Crystal  Symmetry  Case  Theory  Remark  Result
In2ClBr  -  sheet, +3% biaxial strain in its plane  GLLB-SC  -  hole effective mass (harmonic mean over directions) 0.611 m_0
HgZnSe2  P3m1, #156  +2.4% uniaxial strain along [1-100]  PBE0  doubtful: the step to a band edge, which was taken from another method's bands, may not hold here  computed band gap 1.16 eV
GeSiO4  C2, #5  on the lattice of SnSiO4  HSE06@PBE  -  computed band gap 5.68 eV
Ge4SSeTe2  Pm, #6  Pm order with 17% unlike pairs  MACE-MPA-0 (machine-learned potential)  doubtful: it includes the strain energy of another functional's geometry  energy difference ΔE with respect to the Pm arrangement having 33% dissimilar-atom pairs 1.455 meV per atom
BaSr2Hf3O9  P-3m1  on the lattice of BaSr2Ti3O9  r2SCAN  -  electron effective mass m* 0.43 m_0
H2TaNbO6  R32  -  SevenNet-0 (machine-learned potential)  -  min. optical phonon freq. at Γ (imag. as negative) -1667 cm^-1
Al2AsP  P3m1  +3% biaxial strain in the (10-10) plane  PBEsol  -  min. optical phonon freq. at Γ (imag. as negative) 87.85 cm^-1
hexagonal WO3  P6/mmm, #191  -  LDA  -  isotropic shear modulus μ (Hill approximation) 119.9 GPa; VRH Young's modulus 298.2 GPa; total energy with respect to the P-421m structure 21.45 meV per atom; Poisson's ratio (Hill) 0.243; longitudinal sound velocity vl (polycrystalline) 7.371 km s⁻¹